Computed values

formula	system	functional	remark	result
gas-phase reaction ReMe(CO)5 → Re(CO)5 + Me	-	CCSD(T)//PBE0-D3(BJ)	-	bond strength as the dissociation enthalpy at T = 298 K 240.6 kJ/mol
gas-phase reaction PMe2(OiPr) → PMe2 + OiPr	-	ωB97M-V//PBE0-D3(BJ)	not checked against measurements	bond strength as the dissociation enthalpy at T = 298 K 362.6 kJ/mol; ΔG (298 K, 1 bar) 308 kJ/mol; ΔG (500 K, 1 bar) 269 kJ/mol; ΔG (700 K, 1 bar) 231 kJ/mol
the gas-phase reaction InCl(OH)2 → In(OH)2 + Cl	-	r2SCAN-D4//PBE0-D3(BJ)	not checked against measurements	bond strength as the dissociation enthalpy at T = 298 K 359.8 kJ/mol
gas-phase reaction BiI2 → BiI + I	-	ωB97M-V//PBE0-D3(BJ)	not checked against measurements; spin-orbit coupling is treated only roughly	bond strength as the dissociation enthalpy at T = 298 K 144.0 kJ/mol; ΔG (298 K, 1 bar) 114 kJ/mol; ΔG (500 K, 1 bar) 92 kJ/mol; ΔG (700 K, 1 bar) 70 kJ/mol
the gas-phase reaction Al(vinyl)3 → Al(vinyl)2 + vinyl	-	r2SCAN-D4//PBE0-D3(BJ)	not checked against measurements	bond strength as the dissociation enthalpy at T = 298 K 357.0 kJ/mol
gas-phase reaction IrCp(CO)(thf) → IrCp(thf) + CO	thf: tetrahydrofuran	r2SCAN-D4//PBE0-D3(BJ)	not checked against measurements	bond strength as the dissociation enthalpy at T = 298 K 300.2 kJ/mol
gas-phase reaction NbF4(OH) → NbF4 + OH	-	PBE0-D3(BJ)	not checked against measurements	bond strength as the dissociation enthalpy at T = 298 K 407.9 kJ/mol; entropy change of the reaction at 298 K and 1 bar 153 J/(mol K)
gas-phase reaction Hf(NMe2)3(OMe) → Hf(NMe2)2(OMe) + NMe2	-	ωB97M(2)//PBE0-D3(BJ)	not checked against measurements	bond strength as the dissociation enthalpy at T = 298 K 393.4 kJ/mol